First-principles data

Task: estimate the ωB97M-V//ωB97X-D3(BJ) result for the gas-phase dissociation WF5(OEt)⁻ → WF5 + OEt⁻ (remark: not checked against measurements).
Answer: fragmentation energy at 0 K 4.73 eV

Task: estimate the ωB97M-V//ωB97X-D3(BJ) result for the gas-phase dissociation SiH2(nBu)⁺ → SiH2⁺ + nBu (remark: not checked against measurements).
Answer: fragmentation energy at 0 K 5.03 eV

Task: estimate the ωB97M-V//ωB97X-D3(BJ) result for the gas-phase dissociation MeCH=NH⁺ → CH3CNH + H⁺ (parent molecule: ethanimine) (remark: not checked against measurements).
Answer: fragmentation energy at 0 K 8.11 eV

Task: estimate the ωB97M-V//ωB97X-D3(BJ) result for the gas-phase dissociation GeF2Cl2⁺ → GeFCl2⁺ + F (remark: not checked against measurements).
Answer: fragmentation energy at 0 K 1.93 eV

Q: What does ωB97M-V//ωB97X-D3(BJ) give for the gas-phase dissociation Ta(NMe2)3⁻ → Ta(NMe2)2 + NMe2⁻ (remark: not checked against measurements; the ion is at best metastable)?
A: The fragmentation energy at 0 K is 3.06 eV.

Q: What does ωB97M-V//ωB97X-D3(BJ) give for the gas-phase dissociation ZnEtI⁺ → ZnEt + I⁺ (remark: not checked against measurements)?
A: The fragmentation energy at 0 K is 4.58 eV.

Task: estimate the ωB97M-V//ωB97X-D3(BJ) result for the dissociation of ReBr2⁻ into ReBr and Br⁻ in the gas phase (remark: not checked against measurements; a ground state's spin is unsure).
Answer: fragmentation energy at 0 K 3.29 eV

Task: estimate the ωB97M-V//ωB97X-D3(BJ) result for the gas-phase dissociation GaH3(PH3)⁺ (in loosely held pieces) → GaH2(PH3) + H⁺ (remark: not checked against measurements).
Answer: fragmentation energy at 0 K 8.73 eV

Task: estimate the ωB97M-V//ωB97X-D3(BJ) result for the gas-phase dissociation ReOF5⁺ → ReF5⁺ + O (remark: not checked against measurements).
Answer: fragmentation energy at 0 K 2.12 eV

Task: estimate the ωB97M-V//ωB97X-D3(BJ) result for the gas-phase dissociation AlMe(OH)2⁻ → Al(OH)2 + CH3⁻ (remark: not checked against measurements; the ion is at best metastable).
Answer: fragmentation energy at 0 K 3.46 eV

Task: estimate the ωB97M-V//ωB97X-D3(BJ) result for the gas-phase dissociation Y(EtCp)2⁺ (rearranged) → Y(EtCp) + EtCp⁺ (remark: not checked against measurements; a ground state's spin is unsure).
Answer: fragmentation energy at 0 K 7.80 eV

Task: estimate the ωB97M-V//ωB97X-D3(BJ) result for the gas-phase dissociation Ti(NMe2)(OH)⁻ → Ti(OH) + NMe2⁻ (remark: not checked against measurements; a ground state's spin is unsure).
Answer: fragmentation energy at 0 K 3.50 eV

Task: estimate the ωB97M-V//ωB97X-D3(BJ) result for the gas-phase reaction CHCl2Br⁻ (weakly bound complex) → CHClBr⁻ + Cl (remark: not checked against measurements).
Answer: fragmentation energy at 0 K 2.93 eV

Q: What does ωB97M-V//ωB97X-D3(BJ) give for the gas-phase dissociation BF2I⁻ → BFI + F⁻ (remark: not checked against measurements)?
A: The fragmentation energy at 0 K is 4.07 eV.

Task: estimate the ωB97M-V//ωB97X-D3(BJ) result for the Zr(OH)3⁺ + OH dissociation channel of isolated Zr(OH)4⁺ (remark: not checked against measurements).
Answer: fragmentation energy at 0 K 1.37 eV

Q: What does ωB97M-V//ωB97X-D3(BJ) give for the gas-phase dissociation Be(OH)⁺ → Be + OH⁺ (remark: not checked against measurements)?
A: The fragmentation energy at 0 K is 9.36 eV.